Compound, Space group, System, Method, WF [eV]
(001) Co2Ni3Al2 surface, No. 12, slab thickness = 11.2 Å, r²SCAN, 4.16